Computed values

Calculations on Zn₂BiSb₃ (space group P4₁) (temperature: 900, bands: hse06) with Boltzmann transport at a constant relaxation time (r²SCAN's bands fitted to HSE06's, with spin-orbit coupling) yield a Seebeck coefficient without doping at 900 K of -313 μV/K.
With r2SCAN meta-GGA, we obtain for Ac₃Cu₃Bi₄ (space group I4̄3d) a magnetic moment of 0.0 μB/atom.
With HSE06 hybrid DFT, we obtain for Zn2TeS (space group Cm) a computed least direct gap of 2.11 eV.
With DFT (PBEsol), we obtain for TiNbC₂ (space group P4/mmm) a bulk modulus of 297 GPa.
With r²SCAN+U+rVV10, we obtain for BeMoOF₄ (space group P4/n) (remark: the magnetic order is undecided) a magnetic moment of 0.3 μB/atom.
With r2SCAN meta-GGA, we obtain for the (011̄5) face of Sc₂PtB₃C₃Bi (space group R3) a surface energy of 1.6 J/m2.
Calculations on Ba₂HgTe₃ (space group Pnma) (temperature: 900, bands: hse06, carriers: holes, doping: 19) with AMSET without the carriers' screening of phonons (r²SCAN's bands fitted to HSE06's, with spin-orbit coupling) yield a Seebeck coefficient with 10¹⁹ holes per cm³ at 900 K by AMSET of 443 μV/K, a peak power factor with holes at 900 K by AMSET of 2.3 μW/(cm K²), a peak power factor with holes at 900 K by AMSET along the best axis of 4.2 μW/(cm K²), a ratio of the best axis's peak power factor with holes at 900 K by AMSET to the worst axis's at that doping of 3.7 and a peak figure of merit with holes at 900 K for an assumed lattice of 0.19.
With r2SCAN meta-GGA, we obtain for NiV₂N₃ (space group P6₃/mcm) a formation energy of -0.7 eV/atom.
Calculations on LiCaSbSiO₆ (space group P4₂/n) with r²SCAN, harmonic yield a lowest optical phonon at Γ (negative if imaginary) by r2SCAN of 112 cm⁻¹, a highest phonon at Γ without the LO shift by r2SCAN of 827 cm⁻¹, a lowest phonon among the waves that double the cell (negative if imaginary) by r2SCAN of 99 cm⁻¹, a most imaginary phonon (negative, or 0 if there is none) by r2SCAN of 0 cm⁻¹, a top of the phonon spectrum by r2SCAN of 858 cm⁻¹ and a mean phonon frequency by r2SCAN of 415 cm⁻¹.
With HSE06 hybrid DFT, we obtain for ZnSnSe₃ (space group C222₁) a computed band gap of 1.8 eV.
With G0W0@r²SCAN, we obtain for Ti₃NiPd₂O (space group Fd3̄m) (start: r²SCAN) a lifetime of electrons at 2 eV by G0W0 of 2.6 fs, an inelastic mean free path of electrons at 2 eV by G0W0 of 0.2 nm, a lifetime of holes at 2 eV by G0W0 of 3.3 fs, an inelastic mean free path of holes at 2 eV by G0W0 of 0.3 nm and an inelastic mean free path of electrons at 5 eV by G0W0 of 0.3 nm.
Calculations on Sr4Sb2Se (space group I-42d) with r²SCAN+rVV10 yield a hole mass in the lightest direction of 0.51 mₑ, a hole mass in the heaviest direction of 0.74 mₑ, a density-of-states mass of the holes of 1.03 mₑ, a holes' distance to the next band at their edge of 0.00 eV, a holes' least distance to the next band, among the states near their edge of 0.00 eV and a distance from the holes' edge to the other spin's of 0.00 eV.